Calculated properties

| formula | symmetry | case | method | remark | ΔEf [eV per atom] | experiment |
|---|---|---|---|---|---|---|
| Ru2IrCo | I4/mmm, tetragonal | - | PBE | - | 0.07 | - |
| SrGa2 | I4_1/amd, tetragonal | - | PBEsol | - | -0.49 | - |
| ZrSnS4 | P2/m | - | PBE+D3(BJ) | - | -1.04 | - |
| KSnP | P6_3mc, hexagonal | - | LAK | - | -0.44 | - |
| In2GaP2As | Imm2, orthorhombic | - | PBE | - | -0.28 | - |
| orthorhombic PdSi | - | - | rVV10 | doubtful: it includes the strain energy of another functional's geometry | -0.40 | formation enthalpy -57.7 kJ/mol (298 K) |
| HfTiCO | R3m | - | r2SCAN | - | -1.98 | - |
| TaMoSe2S2 | P-6m2 | 2 + 2 superlattice | rev-vdW-DF2 | - | -0.89 | - |